DFT-r2SCAN predicts that the (112) surface of Ni3Pd4 (C2/m) has a surface energy per unit area of 1.56 J m-2. RPBE predicts that a (001) slab of InSn$_2$Bi (Pmmn, no. 59) has a surface energy per unit area of 0.21 J m-2. DFT-r2SCAN predicts that the (010) surface of LaSI (Pbca) has a surface energy per unit area of 0.23 J m-2. DFT-r2SCAN predicts that a (20$\bar{2}$1) slab of Re$_3$Co (P6$_3$/mmc, no. 194) has a surface energy per unit area of 3.45 J m-2. r2SCAN+rVV10 gives the (001) surface of Cu2MgGeTe4 (I-42m) (another cut) (remark: may be polar) a surface energy per unit area of 0.91 J m-2. r2SCAN+rVV10 gives a (102) slab of Mg$_3$CdS$_4$ (I$\bar{4}$2m, no. 121) a surface energy per unit area of 0.73 J m-2. r2SCAN+rVV10 predicts that a (101) slab of Hg$_3$CdTe$_4$ (I$\bar{4}$2m, no. 121) (remark: perhaps lowered by a distortion) has a surface energy per unit area of 0.34 J m-2. DFT-r2SCAN predicts that a (105) slab of La$_4$SiO$_2$ (I4/mmm, no. 139) has a surface energy per unit area of 0.68 J m-2. DFT-r2SCAN gives a (001) slab of Sr$_3$Ga$_2$O$_6$ (P2$_1$, no. 4) a surface energy per unit area of 0.93 J m-2. r2SCAN+rVV10 gives a (10$\bar{1}$1) slab of ThAg$_2$ (P6/mmm, no. 191) a surface energy per unit area of 1.39 J m-2. r2SCAN+rVV10 gives a (100) slab of MgCd$_3$Te$_4$ (Amm2, no. 38) a surface energy per unit area of 0.40 J m-2. DFT-r2SCAN predicts that the (1-13) surface of Ag16Ge7O20(CO4) (P1) (remark: may be polar) has a surface energy per unit area of 0.64 J m-2. DFT-r2SCAN predicts that a (010) slab of Ni$_4$Au$_2$Si$_7$ (C2/m, no. 12) (without spin polarization) has a surface energy per unit area of 1.47 J m-2. DFT-r2SCAN gives the (010) surface of Sc7Pd2Te2 (Imm2) a surface energy per unit area of 0.89 J m-2. r2SCAN+rVV10 gives a (301) slab of paraelectric antimony sulfide iodide a surface energy per unit area of 0.22 J m-2. DFT-r2SCAN predicts that a (100) slab of Mg$_7$SnSb$_8$F$_{40}$ (P1, no. 1) has a surface energy per unit area of 0.40 J m-2. DFT-r2SCAN gives a (111) slab of Nb$_3$Pd (Pm$\bar{3}$n, no. 223) a surface energy per unit area of 2.39 J m-2. DFT-r2SCAN predicts that the (100) surface of BaAg2Hg2O4 (P4/nbm) has a surface energy per unit area of 0.47 J m-2. DFT-r2SCAN gives a (10$\bar{1}$) slab of Ba$_6$Au$_3$Sb (P2$_1$/m, no. 11) a surface energy per unit area of 0.41 J m-2. DFT-r2SCAN predicts that a (311) slab of HfGe$_7$Si$_{16}$S$_{48}$ (C2, no. 5) has a surface energy per unit area of 0.26 J m-2. DFT-r2SCAN predicts that the (310) surface of Li8Ag5 (I-43m) has a surface energy per unit area of 0.70 J m-2. DFT-r2SCAN gives a (100) slab of inverse trirutile Cr$_2$WO$_6$ (P4$_2$/mnm, no. 136) a surface energy per unit area of 1.50 J m-2. DFT-r2SCAN gives a (120) slab of Ta$_2$Ni$_5$ (Ibam, no. 72) (without spin polarization) a surface energy per unit area of 2.43 J m-2. r2SCAN+rVV10 predicts that a (201) slab of Cd$_2$Ge$_2$SbP$_3$ (C2, no. 5) has a surface energy per unit area of 0.72 J m-2. DFT-r2SCAN gives the (210) surface of CaMgPd (Pnma) a surface energy per unit area of 0.83 J m-2. DFT-r2SCAN gives a (021) slab of Be$_8$Sn$_8$SbAs$_{12}$P$_3$ (C2, no. 5) (remark: may be polar) a surface energy per unit area of 0.90 J m-2. DFT-r2SCAN predicts that the (10-2) surface of Ta3Nb2Ge4 (P21/c) has a surface energy per unit area of 1.58 J m-2. DFT-r2SCAN gives a (001) slab of Mn$_4$Co$_5$Ga (P4/mmm, no. 123) a surface energy per unit area of 2.01 J m-2. r2SCAN+rVV10 gives a (001) slab of Zn(N$_3$)$_2$ (zinc azide) (P2$_1$/c, no. 14) a surface energy per unit area of 0.24 J m-2. DFT-r2SCAN gives a (100) slab of PrCoSbH (P4/nmm, no. 129) a surface energy per unit area of 1.10 J m-2. r2SCAN+U+rVV10 gives a (010) slab of Fe$_{11}$O$_{12}$ (P$\bar{1}$, no. 2) a surface energy per unit area of 1.04 J m-2. DFT-r2SCAN gives the (11-26) surface of V6MnGa (R-3m) a surface energy per unit area of 2.57 J m-2.